C11H17NO3 in P1, #1, pressure: 2 GPa by r2SCAN+D3(BJ) => computed lowest direct bandgap 4.683 eV
Pb2ZnWO6 in Fm-3m, #225 by r²SCAN => average volume per atom 12.8 Å3/atom
FeCo3 in P63/mmc, #194 by r²SCAN => density of states within about 0.2 eV of the Fermi energy 1.074 states/eV per atom, DOS spin polarization near EF -77.05 %, maximum local spin moment 2.952 Bohr magnetons
Mn2CoSi in I4/mmm, #139 by r²SCAN (remark: doubtful) => average volume per atom 11.4 Å3/atom
MoFeGa in Imm2, #44, ++− spin pattern by r²SCAN (remark: doubtful: it relaxed to a cell whose proportions differ from the given one's by over 8%) => magnetic moment 0.22 μB/atom
GeSi2 in P-3m1, #164, +2.4% (0001) biaxial strain, out-of-plane dimension fixed by r2SCAN0 => computed VBM–CBM gap 1.55 eV
Hf5Zn2Al in I4/mmm, #139 by PBEsol (remark: without LO-TO splitting) => highest Γ-point phonon frequency 260 cm-1
Cd4Bi2O in I4/mmm, #139, lattice parameters set to Ca4Bi2O values by r²SCAN => density of states within about 0.2 eV of the Fermi energy 0.370 states/eV per atom
Tl4MnSnF12 in R-3m, at 6 GPa by vdW-DF-cx => electron effective mass 7.00 mₑ
Nb6C5N in P-31m, #162 by PET-OMAD-S (machine-learned potential) => formation energy per atom -0.71 eV per atom
PtGe6S2Se5 in C2/m, #12 by PBEsol => average volume per atom 20.7 Å3/atom
AgGaSe2O8 in C2/m, +3.6% uniaxial strain along [001] by HSE12s => computed VBM–CBM gap 3.81 eV